DFT results

| Formula | Symmetry | Case | Method | Result |
|---|---|---|---|---|
| ordered ZrS0.5SeTe0.5 | P3m1 | - | optB88-vdW | DOS within ~0.4 eV of E_F 0.457 states/eV per atom |
| Mg2ZnSiO5 | Cmme | - | rigid-ion Morse (force field) | Θ_D (elastic) 655.4 K |
| AuInTe2 | P3m1 | - | PET-OMat-S (machine-learned potential) | lowest optical phonon frequency at Γ (imaginary shown as negative) 21.49 cm⁻¹ |
| scandium indium nitride (Sc2InN3) | Immm | neutral oxygen at an interstitial site (O(i)), +2.4% equibiaxial strain in (001) ∥ cubic {110}, supercell size: 30 atoms | DFT-PBEsol | maximum atomic displacement in the host lattice 0.564 angstrom |